Ga at the Σ5 (210)[001] symmetric tilt grain boundary in fcc Al (one solute atom per 0.89 nm²) was studied in DFT (r2SCAN) (remark: this method missed its lab check), where its minimum segregation energy over all sites, relative to a substitutional site in bulk Al (negative if bound) equals -0.28 eV.